[transition-state theory on RPBE//r²SCAN+rVV10] single-silanol-terminated (101) surface of α-cristobalite SiO₂ with a hydroxyl density of 4.9 nm⁻², etch step (*CH2)2(*O)SiF + HF(g) + NH3(g) → (*CH2)2SiF2 + *OH + NH3(g) (HF breaking the Si-O back bond, with NH3 as the proton's relay; CH2 in place of two of the site's O neighbours), in-plane cell area of 1.63 nm² (remark: r2SCAN+rVV10 missed its lab check on barriers): log10 of the rate constant of crossing the barrier in s⁻¹ (from the adsorbed state, 25 °C) = -25.9, log10 of the rate constant of crossing the barrier in s⁻¹ (from the adsorbed state, 250 °C) = -10.3, log10 of the rate constant of crossing the barrier in s⁻¹ (from the adsorbed state, 600 °C) = -2.1
[transition-state theory on rev-vdW-DF2//r²SCAN+rVV10] otherwise unpassivated Si(001)-(2×1) with Ge in the topmost layer, reaction SiHCl2* → SiCl2* + H* (decomposition of an adsorbed fragment; the group's H moves to a surface Ge atom that is two bonds from its site) at the two atoms of one dimer (Ge-SiHCl2 and Ge-H), surface supercell of 2.36 nm² (remark: r2SCAN+rVV10 missed its lab check on barriers; a bare dimer is flat rather than buckled in some state; a lower path may exist; a spin crossing wasn't calculated; its electronic state is in doubt; the reference surface relaxed to a lower form): log10 of the rate constant of crossing the barrier in s⁻¹ (400 °C) = 3.6, log10 of the rate constant of crossing the barrier in s⁻¹ (600 °C) = 5.8, log10 of the rate constant of crossing the barrier in s⁻¹ (800 °C) = 7.2, log10 of the rate constant of crossing the barrier in s⁻¹ (1000 °C) = 8.2
[transition-state theory on HSE06-D3(BJ)//r²SCAN+rVV10] 2×2 adatom structure of clean Si(111), reaction B(CH3)3(g) → B(CH3)2* + CH3* (dissociative adsorption; B(CH3)2 goes to the Si rest atom and CH3 to the Si adatom) at an adatom and the nearest rest atom (bare Si and bare Si), surface supercell of 1.54 nm² (remark: r2SCAN+rVV10 missed its lab check on barriers): log10 of the rate constant of crossing the barrier in s⁻¹ (from the adsorbed state, 400 °C) = 7.0, log10 of the rate constant of crossing the barrier in s⁻¹ (from the adsorbed state, 600 °C) = 8.3, log10 of the rate constant of crossing the barrier in s⁻¹ (from the adsorbed state, 800 °C) = 9.2, log10 of the rate constant of crossing the barrier in s⁻¹ (from the adsorbed state, 1000 °C) = 9.8
[transition-state theory on RPBE//r²SCAN+rVV10] β-phase Si₃N₄(0001) at coverages of 6.0 NH₂ nm⁻² and 6.0 NH nm⁻², reaction Al-N-H* + AlCl3 → Al-N-AlCl2* + HCl (next cycle's ligand exchange; following N-H* + AlMe3 → N-AlMe2* + CH4 and then N-AlMe2* + NH3 → N-AlMe(NH2)* + CH4 and then N-AlMe(NH2)* + NH3 → N-Al(NH2)2* + CH4; the grafted Al is bonded to one N and two NH2 of the surface), simulation cell of area 1.50 nm² (remark: r2SCAN+rVV10 missed its lab check on barriers; the products lie above the transition state): log10 of the rate constant of crossing the barrier in s⁻¹ (from the adsorbed state, 100 °C) = 0.1, log10 of the rate constant of crossing the barrier in s⁻¹ (from the adsorbed state, 200 °C) = 2.7, log10 of the rate constant of crossing the barrier in s⁻¹ (from the adsorbed state, 300 °C) = 4.3, log10 of the rate constant of crossing the barrier in s⁻¹ (from the adsorbed state, 400 °C) = 5.5